Computed values

[Ga(C₄H₄O₄)(H₂O)₅]+ in water, octahedral, singlet, ligand bound by 1 carboxyl O; ligand, in any protonation state: succinate
functional: B3LYP-D4/C-PCM with 12 explicit outer waters
Ga–O(ligand carboxyl) bond distance (mean): 1.979 Å
⟨r(Ga–OH2)⟩: 2.003 Å
no. of H-bonds donated to outer H₂O: 7
total number of HBs accepted from the outer solvating waters: 7

OH-terminated α-cristobalite SiO₂(101), 4.9 single SiOH/nm², reaction O-H* + SiMe3(OEt) → O-SiMe3* + EtOH (first ligand exchange), 1.63 nm² cell
functional: transition-state theory on r²SCAN+rVV10
remark: this method missed its lab check on barriers
log10 k_ads→TS (k in s⁻¹) at 100 °C: -6.1
log10 k_ads→TS (k in s⁻¹) at 200 °C: -2.4
log10 k_ads→TS (k in s⁻¹) at 300 °C: 0.0
log10 k_ads→TS (k in s⁻¹) at 400 °C: 1.6

β-ZrF4(100), reaction ZrI2* + F* + HI(g) → ZrI3* + HF(g) at a top Zr atom (originally bonded to 6 F), 1.54 nm² cell
functional: HSE06-D3(BJ)//r²SCAN+rVV10
remark: not checked against measurements
reaction energy of ligand uptake: 1.08 eV

Ti(CH3CH(CH3)O)4 adsorbed on Al-terminated Al3Ti(110) precovered with 5.9 CH3 per nm², 1.87 nm² cell
functional: rev-vdW-DF2
remark: this method missed its lab check on clean surfaces; an adsorbed state may be short-lived; it binds differently on the clean surface
weakening of adsorption relative to the clean surface (positive if weaker): 2.44 eV

reaction MoH2(Cp)* → MoH(Cp)* + H* on Mo(110)
functional: r²SCAN+rVV10//rev-vdW-DF2
remark: the same calculation in rev-vdW-DF2 missed its lab check
transition-state energy relative to the adsorbed reactant: 0.38 eV

gaseous SiF3(NH3)⁻, singlet, in loosely held pieces, anion of: amminetrifluorosilicon
functional: ωB97X-D3(BJ)
minimum internuclear distance r_min(Si–F): 1.680 Å
silicon–nitrogen distance: 3.738 Å

sinoite (Si₂N₂O), silicon vacancy, net spin 1 μB at charge -1 and 0 μB at charge -2, in a metastable form at charge -2
functional: r2SCAN
remark: one charge is never the lowest (negative U); such values missed their lab check
luminescence band width at 0 K for capture of an electron by the defect with charge -1: 0.67 eV
emission linewidth at 0 K for hole capture by the -2 charge state: 0.48 eV

non-crystalline In-Ga oxide of metal composition In:Ga = 2:1, O atom (bonded to 3 In; 3.63 Å from the defect) at interstitial H (charge +1; as a hydroxyl; nearest metals Ga at 2.5 Å, Ga at 2.6 Å, In at 2.7 Å, In at 2.8 Å and In at 2.9 Å)
functional: HSE06 on r²SCAN geometries
remark: such values missed their lab check; a learned potential made the glass
¹⁷O quadrupolar coupling constant C_Q: 4.64 MHz

chlorine substituting for oxygen in amorphous indium gallium oxide with In:Ga = 1:2, at an O site originally bonded to Ga at 1.94 Å, Ga at 1.97 Å, In at 2.19 Å, Fermi level at the conduction band minimum, against ½Cl2 and ½O2
functional: r2SCAN
remark: a learned potential made the glass; not checked against measurements; one site in one model
defect formation energy E^f[X^q] for q = +1: 1.04 eV

gaseous Hf(EtCp)(NMe2)2, name: bis(dimethylamido)(ethylcyclopentadienyl)hafnium
functional: ωB97M-V//ωB97X-D3(BJ)
energy of the rearranged cation relative to the cation at the neutral geometry: -0.50 eV

neopentane adsorbed on bare Cu(111), coverage 1.14 per nm², intact
functional: vdW-DF2
remark: the same calculation in r2SCAN+rVV10 missed its lab check
adsorption energy, defined as E(adsorbate/surface) − E(surface) − E(free adsorbate): -0.31 eV

anatase TiO2 with 2 In for Ti and 1 O vacancy in 24 formula units, lowest arrangement found, stress-free, space group Pmm2, the ideal anatase cell's axes a ≤ b
functional: PBEsol on r²SCAN+rVV10 geometries
remark: this method missed its lab check
ion-clamped dielectric constant in the a direction: 6.53
high-frequency dielectric constant along b: 6.21
ε_∞ along c: 5.95

amorphous In-Ga oxide (In:Ga = 1:5), Ga atom (bonded to 4 O at 1.84 to 1.89 Å) (the lower in coupling of 2 such), defect-free, quenched sample 1
functional: r²SCAN with semicore states
remark: such values missed their lab check; a learned potential made the glass
⁷¹Ga QCC (C_Q): -3.9 MHz

Ru (P63/mmc), Ru vacancy
functional: LAK + defect scattering theory
direction-averaged residual resistivity per atomic percent in the dilute limit: 7.07 μΩ cm per at.%

amorphous SiOCN containing 11 atomic percent hydrogen (modeled as Si₄₀O₄₀N₁₈C₁₀H₁₄), reaction Si-C + H2O → Si-OH + H-C of one molecule with one Si-C bond, at one 1.86 Å bond picked as typical, with the attacked Si bonded to 2 O, 1 N and 1 C, and the leaving C to 2 H and 2 Si at angles of 109°, 110° and 112° to the bond
functional: r²SCAN+rVV10
remark: this method missed its lab check on reaction energies; the glass is a bond-switching model
reaction energy ΔE referenced to the isolated molecule and the bare glass, negative if favorable: -0.30 eV

polar orthorhombic (Pca21) Hf0.5Zr0.5O2 with La on 12.5% of the cation sites and Nb on 12.5% of the cation sites, stress-free, one quasi-random Hf12Zr12La4Nb4O64 cell, uniform polarization reversal through the tetragonal structure
functional: HSE06 on r²SCAN+rVV10 geometries
remark: not checked against measurements
energy barrier for polarization reversal: 4.7 meV per formula unit